First-principles data

AgPd2S3 [P-3m1]; HSE; theoretical electronic band gap: 0.54 eV
monoclinic Zn$_{2}$Sr$_{3}$P$_{4}$ [C2/m]; HSE; theoretical electronic band gap: 0.25 eV
cubic Cs$_{2}$LiCmCl$_{6}$ [Fm$\bar{3}$m]; HSE; theoretical electronic band gap: 6.10 eV
rhombohedral PuCe$_{3}$K$_{3}$Se$_{8}$ [R$\bar{3}$m]; r²SCAN+rVV10; theoretical electronic band gap: 0.00 eV
TiVS4 [C2/m]; HSE; theoretical electronic band gap: 0.00 eV
triclinic C$_{12}$H$_{11}$IO [P$\bar{1}$]; HSE; theoretical electronic band gap: 4.55 eV
YTe2 [C2/m]; HSE; theoretical electronic band gap: 0.00 eV
cubic InIrNbLi [F$\bar{4}$3m]; r²SCAN; theoretical electronic band gap: 0.71 eV
rhombohedral MnAg$_{3}$Na$_{3}$Cl$_{8}$ [R$\bar{3}$m]; HSE; theoretical electronic band gap: 4.28 eV
MgInPuCl6 [P-31c]; r²SCAN+rVV10; theoretical electronic band gap: 1.08 eV
monoclinic Ru$_{2}$KO$_{8}$ [C2/m]; HSE; theoretical electronic band gap: 0.00 eV
rhombohedral CdS [R3m]; HSE; theoretical electronic band gap: 2.21 eV [lab value: CdS (wurtzite, P63mc): band gap = 2.42 eV (at Γ)]
tetragonal C$_{8}$H$_{16}$Cu$_{4}$I$_{4}$S$_{4}$ [P4/n]; HSE; theoretical electronic band gap: 2.62 eV
trigonal RhCuF$_{6}$ [P$\bar{3}$1c]; HSE; theoretical electronic band gap: 1.10 eV
ytterbium plutonium oxide YbPuO4 [No. 166]; r²SCAN+U; theoretical electronic band gap: 0.69 eV
Rb2YOsO6 [Fm-3m]; HSE; theoretical electronic band gap: 0.86 eV
tetragonal NbTiSr$_{2}$O$_{6}$ [P4/mmm]; HSE; theoretical electronic band gap: 0.00 eV
monoclinic Pu$_{2}$TlNaCl$_{8}$ [P2/m]; r²SCAN+U; theoretical electronic band gap: 2.02 eV
cubic SnHf [P2$_{1}$3]; HSE; theoretical electronic band gap: 0.00 eV
Ac2FeInO6 [C2/m]; HSE; theoretical electronic band gap: 3.45 eV
Hf2Mn3Ge [P63/mmc]; r²SCAN; theoretical electronic band gap: 0.00 eV
orthorhombic CaCTeO$_{5}$ [Pbca]; HSE; theoretical electronic band gap: 5.48 eV
Ag3SbS3 [P21/c]; HSE; theoretical electronic band gap: 2.29 eV [lab value: Ag3SbS3 (R3c): band gap = 1.77 eV (single crystal, thermal gap from intrinsic conductivity, conductivity vs temperature)]
orthorhombic KNbO$_{7}$Se$_{2}$ [Cmc2$_{1}$]; HSE; theoretical electronic band gap: 4.41 eV